Calculated properties

LDA predicts that monoclinic (P21/c) Hf0.5Zr0.5O2 with Gd on 6.25% of the cation sites, Ce on 3.12% of the cation sites and compensating vacancies on 1.56% of the O sites (stress-free, one quasi-random Zr15Hf14Gd2CeO63 cell) (remark: not checked against measurements) has a smallest of the three pseudocubic lattice parameters of 5.121 Å, an intermediate pseudocubic lattice constant of 5.181 Å and a long-axis lattice parameter of the pseudocubic cell of 5.268 Å. PBEsol gives tetragonal (P42/nmc) HfO2 with Eu on 6.25% of the cation sites and compensating vacancies on 1.56% of the O sites (stress-free, one quasi-random Hf30Eu2O63 cell) (remark: not checked against measurements; the tetragonal cell is distorted, and is tetragonal only on average) a smallest of the three pseudocubic lattice parameters of 5.086 Å, an intermediate pseudocubic lattice constant of 5.092 Å and a long-axis lattice parameter of the pseudocubic cell of 5.147 Å. r2SCAN predicts that HfO2 (polar orthorhombic Pca2₁) doped with Ca on 3.12% of the cation sublattice and charge-balanced by vacancies on 1.56% of O sites (in-plane lattice fixed to the polar phase's (111) plane at 0% biaxial strain, most stable orientation of this phase, one Hf31CaO63 special quasirandom structure) (remark: not checked against measurements) has a smallest of the three pseudocubic lattice parameters of 5.036 Å, an intermediate pseudocubic lattice constant of 5.078 Å and a long-axis lattice parameter of the pseudocubic cell of 5.250 Å. r2SCAN+rVV10 predicts that nonpolar orthorhombic Pbcn Hf0.5Zr0.5O2 co-doped with 12.5% La on the cation sublattice and 6.25% F on the anion sublattice (relaxed lattice parameters and positions (zero stress), one Hf14Zr14La4O60F4 SQS, no configurational averaging) (remark: not checked against measurements) has a smallest of the three pseudocubic lattice parameters of 5.094 Å, an intermediate pseudocubic lattice constant of 5.229 Å and a long-axis lattice parameter of the pseudocubic cell of 5.522 Å. r2SCAN+rVV10 predicts that the P21/c monoclinic phase of Hf0.5Zr0.5O2 with Co dopants at 6.25% of cation sites and charge-neutralizing O vacancies at 3.12% of sites (relaxed lattice parameters and positions (zero stress), one Hf15Zr15Co2O62 SQS, no configurational averaging) (remark: not checked against measurements) has a smallest of the three pseudocubic lattice parameters of 5.121 Å, an intermediate pseudocubic lattice constant of 5.180 Å and a long-axis lattice parameter of the pseudocubic cell of 5.285 Å. LDA predicts that antipolar orthorhombic (Pbca) Hf0.5Zr0.5O2 (clamped to the polar phase's (001) plane at 0% biaxial strain, in its own lowest orientation, one quasi-random Hf16Zr16O64 cell) (remark: not checked against measurements) has a smallest of the three pseudocubic lattice parameters of 4.973 Å, an intermediate pseudocubic lattice constant of 4.997 Å and a long-axis lattice parameter of the pseudocubic cell of 5.198 Å. LDA gives ZrO2 (polar orthorhombic Pca2₁) doped with Ca on 3.12% of the cation sublattice and charge-balanced by vacancies on 1.56% of O sites (in-plane lattice fixed to the polar phase's (001) plane at -2% biaxial strain, most stable orientation of this phase, one Zr31CaO63 special quasirandom structure) (remark: not checked against measurements) a smallest of the three pseudocubic lattice parameters of 4.920 Å, an intermediate pseudocubic lattice constant of 5.110 Å and a long-axis lattice parameter of the pseudocubic cell of 5.240 Å. r2SCAN predicts that antipolar o-ZrO2 (Pbca) with 6.25% Sc cation substitution compensated by 1.56% vacancies on the O sublattice (in-plane lattice fixed to the polar phase's (001) plane at +1% biaxial strain, most stable orientation of this phase, one Zr30Sc2O63 special quasirandom structure) (remark: not checked against measurements) has a smallest of the three pseudocubic lattice parameters of 5.012 Å, an intermediate pseudocubic lattice constant of 5.121 Å and a long-axis lattice parameter of the pseudocubic cell of 5.329 Å. r2SCAN+rVV10 predicts that ZrO2:Ti (12.5 cat%) in the monoclinic P21/c phase (in-plane lattice fixed to the polar phase's (111) plane at 0% biaxial strain, most stable orientation of this phase, one Zr28Ti4O64 special quasirandom structure) (remark: not checked against measurements; the monoclinic phase is strongly distorted) has a smallest of the three pseudocubic lattice parameters of 5.057 Å, an intermediate pseudocubic lattice constant of 5.154 Å and a long-axis lattice parameter of the pseudocubic cell of 5.391 Å. PBEsol predicts that ZrO2 + 6.25 at.% Ce (cation basis), orthorhombic Pbca, antipolar (relaxed lattice parameters and positions (zero stress), one Zr30Ce2O64 SQS, no configurational averaging) has a smallest of the three pseudocubic lattice parameters of 5.051 Å, an intermediate pseudocubic lattice constant of 5.097 Å and a long-axis lattice parameter of the pseudocubic cell of 5.264 Å. r2SCAN gives antipolar o-Hf0.5Zr0.5O2 (Pbca) with 6.25% Gd cation substitution compensated by 1.56% vacancies on the O sublattice (in-plane lattice fixed to the polar phase's (111) plane at -3% biaxial strain, most stable orientation of this phase, one Hf15Zr15Gd2O63 special quasirandom structure) (remark: not checked against measurements) a smallest of the three pseudocubic lattice parameters of 4.993 Å, an intermediate pseudocubic lattice constant of 5.058 Å and a long-axis lattice parameter of the pseudocubic cell of 5.213 Å. r2SCAN gives tetragonal (P42/nmc) HfO2 with Gd on 6.25% of the cation sites and compensating vacancies on 1.56% of the O sites (clamped to the polar phase's (001) plane at +1% biaxial strain, in its own lowest orientation, one quasi-random Hf30Gd2O63 cell) (remark: not checked against measurements; the tetragonal cell is distorted, and is tetragonal only on average) a smallest of the three pseudocubic lattice parameters of 5.100 Å, an intermediate pseudocubic lattice constant of 5.184 Å and a long-axis lattice parameter of the pseudocubic cell of 5.320 Å. r2SCAN gives Hf0.5Zr0.5O2:Ti (6.25 cat%) in the monoclinic P21/c phase (in-plane lattice fixed to the polar phase's (001) plane at +3% biaxial strain, most stable orientation of this phase, one Hf15Zr15Ti2O64 special quasirandom structure) (remark: not checked against measurements) a smallest of the three pseudocubic lattice parameters of 5.088 Å, an intermediate pseudocubic lattice constant of 5.181 Å and a long-axis lattice parameter of the pseudocubic cell of 5.423 Å. r2SCAN+rVV10 gives t-HfO2:Sr (P42/nmc) with 6.25% Sr on the cation sublattice and 3.12% charge-compensating V_O on the O sublattice (in-plane lattice fixed to the polar phase's (111) plane at +2% biaxial strain, most stable orientation of this phase, one Hf30Sr2O62 special quasirandom structure) (remark: not checked against measurements; the tetragonal cell is distorted, and is tetragonal only on average) a smallest of the three pseudocubic lattice parameters of 5.112 Å, an intermediate pseudocubic lattice constant of 5.114 Å and a long-axis lattice parameter of the pseudocubic cell of 5.218 Å. LDA gives antipolar orthorhombic (Pbca) HfO2 with Sr on 3.12% of the cation sites and compensating vacancies on 1.56% of the O sites (clamped to the polar phase's (001) plane at -1% biaxial strain, in its own lowest orientation, one quasi-random Hf31SrO63 cell) (remark: not checked against measurements) a smallest of the three pseudocubic lattice parameters of 4.932 Å, an intermediate pseudocubic lattice constant of 5.052 Å and a long-axis lattice parameter of the pseudocubic cell of 5.141 Å. LDA predicts that the P21/c monoclinic phase of HfO2 with Y dopants at 6.25% of cation sites and charge-neutralizing O vacancies at 1.56% of sites (in-plane lattice fixed to the polar phase's (111) plane at +3% biaxial strain, most stable orientation of this phase, one Hf30Y2O63 special quasirandom structure) (remark: not checked against measurements) has a smallest of the three pseudocubic lattice parameters of 4.932 Å, an intermediate pseudocubic lattice constant of 5.092 Å and a long-axis lattice parameter of the pseudocubic cell of 5.295 Å. LDA gives antipolar o-ZrO2 (Pbca) with 6.25% Y cation substitution compensated by 1.56% vacancies on the O sublattice (in-plane lattice fixed to the polar phase's (111) plane at -1% biaxial strain, most stable orientation of this phase, one Zr30Y2O63 special quasirandom structure) (remark: not checked against measurements) a smallest of the three pseudocubic lattice parameters of 4.989 Å, an intermediate pseudocubic lattice constant of 5.044 Å and a long-axis lattice parameter of the pseudocubic cell of 5.198 Å. r2SCAN+rVV10 gives monoclinic (P21/c) HfO2 with Ca on 6.25% of the cation sites and compensating vacancies on 3.12% of the O sites (clamped to the polar phase's (001) plane at -2% biaxial strain, in its own lowest orientation, one quasi-random Hf30Ca2O62 cell) (remark: not checked against measurements) a smallest of the three pseudocubic lattice parameters of 4.922 Å, an intermediate pseudocubic lattice constant of 5.136 Å and a long-axis lattice parameter of the pseudocubic cell of 5.366 Å. LDA gives P42/nmc-phase Hf0.5Zr0.5O2 with 6.25% Al and 6.25% Gd cation substitution, compensated by vacancies on 3.12% of the O sites (relaxed lattice parameters and positions (zero stress), one Hf14Zr14Al2Gd2O62 SQS, no configurational averaging) (remark: not checked against measurements; the tetragonal cell is distorted, and is tetragonal only on average) a smallest of the three pseudocubic lattice parameters of 5.047 Å, an intermediate pseudocubic lattice constant of 5.051 Å and a long-axis lattice parameter of the pseudocubic cell of 5.096 Å. r2SCAN gives tetragonal P42/nmc HfO2 with La substituting 3.12% of the cation sites and F substituting 1.56% of the anion sites (relaxed lattice parameters and positions (zero stress), one Hf31LaO63F SQS, no configurational averaging) (remark: not checked against measurements) a smallest of the three pseudocubic lattice parameters of 5.089 Å, an intermediate pseudocubic lattice constant of 5.099 Å and a long-axis lattice parameter of the pseudocubic cell of 5.239 Å. PBEsol predicts that antipolar o-HfO2 (Pbca) with 3.12% Ba cation substitution compensated by 1.56% vacancies on the O sublattice (in-plane lattice fixed to the polar phase's (111) plane at +1% biaxial strain, most stable orientation of this phase, one Hf31BaO63 special quasirandom structure) (remark: not checked against measurements) has a smallest of the three pseudocubic lattice parameters of 5.035 Å, an intermediate pseudocubic lattice constant of 5.095 Å and a long-axis lattice parameter of the pseudocubic cell of 5.267 Å. r2SCAN+rVV10 gives monoclinic (P21/c) ZrO2 with Gd on 6.25% of the cation sites, Sc on 6.25% of the cation sites and compensating vacancies on 3.12% of the O sites (stress-free, one quasi-random Zr28Gd2Sc2O62 cell) (remark: not checked against measurements) a smallest of the three pseudocubic lattice parameters of 5.171 Å, an intermediate pseudocubic lattice constant of 5.212 Å and a long-axis lattice parameter of the pseudocubic cell of 5.319 Å. PBEsol gives tetragonal HfO2 in P42/nmc with non-compensating O vacancies at 1.56% of the O sites (sharing the in-plane lattice of the polar phase's (111) film at +2% biaxial strain, in the orientation where its own energy is lowest, Hf32O63 computational cell) (remark: not checked against measurements; the tetragonal cell is distorted, and is tetragonal only on average) a smallest of the three pseudocubic lattice parameters of 5.072 Å, an intermediate pseudocubic lattice constant of 5.076 Å and a long-axis lattice parameter of the pseudocubic cell of 5.193 Å. LDA gives antipolar Pbca ZrO2 co-doped with 6.25% Al and 6.25% Ga on the cation sublattice and charge-compensated by 3.12% vacancies on the O sublattice (relaxed lattice parameters and positions (zero stress), one Zr28Al2Ga2O62 SQS, no configurational averaging) (remark: not checked against measurements) a smallest of the three pseudocubic lattice parameters of 4.986 Å, an intermediate pseudocubic lattice constant of 5.011 Å and a long-axis lattice parameter of the pseudocubic cell of 5.138 Å. PBEsol gives HfO2:Zr (75 cat%) in the monoclinic P21/c phase (relaxed lattice parameters and positions (zero stress), one Zr24Hf8O64 SQS, no configurational averaging) a smallest of the three pseudocubic lattice parameters of 5.120 Å, an intermediate pseudocubic lattice constant of 5.202 Å and a long-axis lattice parameter of the pseudocubic cell of 5.289 Å. PBEsol predicts that In,Ta co-doped antipolar orthorhombic Pbca Hf0.5Zr0.5O2 with 3.12% In and 3.12% Ta on the cation sites (relaxed lattice parameters and positions (zero stress), one Hf15Zr15InTaO64 SQS, no configurational averaging) (remark: not checked against measurements) has a smallest of the three pseudocubic lattice parameters of 5.005 Å, an intermediate pseudocubic lattice constant of 5.059 Å and a long-axis lattice parameter of the pseudocubic cell of 5.231 Å. HSE06 gives tetragonal (P42/nmc) HfO2 with La on 3.12% of the cation sites and Ta on 3.12% of the cation sites (stress-free, one quasi-random Hf30LaTaO64 cell) (remark: not checked against measurements; the tetragonal cell is distorted, and is tetragonal only on average) a smallest of the three pseudocubic lattice parameters of 5.087 Å, an intermediate pseudocubic lattice constant of 5.092 Å and a long-axis lattice parameter of the pseudocubic cell of 5.226 Å. r2SCAN predicts that monoclinic Hf0.5Zr0.5O2 (P21/c) with 6.25% of its metal sites occupied by Si and 3.12% of its O sites empty, the vacancies being uncompensated (relaxed lattice parameters and positions (zero stress), one Hf15Zr15Si2O62 SQS, no configurational averaging) (remark: not checked against measurements) has a smallest of the three pseudocubic lattice parameters of 5.124 Å, an intermediate pseudocubic lattice constant of 5.126 Å and a long-axis lattice parameter of the pseudocubic cell of 5.349 Å. LDA gives t-HfO2:Al (P42/nmc) with 6.25% Al on the cation sublattice and 1.56% charge-compensating V_O on the O sublattice (in-plane lattice fixed to the polar phase's (111) plane at -1% biaxial strain, most stable orientation of this phase, one Hf30Al2O63 special quasirandom structure) (remark: not checked against measurements; the tetragonal cell is distorted, and is tetragonal only on average) a smallest of the three pseudocubic lattice parameters of 4.998 Å, an intermediate pseudocubic lattice constant of 5.001 Å and a long-axis lattice parameter of the pseudocubic cell of 5.121 Å. r2SCAN predicts that monoclinic HfO2 of space group P21/c doped with V at a 3.12% cation-site fraction and N at a 1.56% anion-site fraction (relaxed lattice parameters and positions (zero stress), one Hf31VO63N SQS, no configurational averaging) (remark: not checked against measurements) has a smallest of the three pseudocubic lattice parameters of 5.111 Å, an intermediate pseudocubic lattice constant of 5.169 Å and a long-axis lattice parameter of the pseudocubic cell of 5.293 Å. LDA predicts that tetragonal (P42/nmc) Hf0.5Zr0.5O2 with Er on 6.25% of the cation sites and compensating vacancies on 1.56% of the O sites (clamped to the polar phase's (111) plane at -2% biaxial strain, in its own lowest orientation, one quasi-random Hf15Zr15Er2O63 cell) (remark: not checked against measurements) has a smallest of the three pseudocubic lattice parameters of 5.015 Å, an intermediate pseudocubic lattice constant of 5.023 Å and a long-axis lattice parameter of the pseudocubic cell of 5.106 Å. r2SCAN gives Hf0.5Zr0.5O2 (polar orthorhombic Pca2₁) doped with Mg on 3.12% of the cation sublattice and charge-balanced by vacancies on 1.56% of O sites (in-plane lattice fixed to the polar phase's (111) plane at +1% biaxial strain, most stable orientation of this phase, one Zr16Hf15MgO63 special quasirandom structure) (remark: not checked against measurements) a smallest of the three pseudocubic lattice parameters of 5.075 Å, an intermediate pseudocubic lattice constant of 5.102 Å and a long-axis lattice parameter of the pseudocubic cell of 5.284 Å.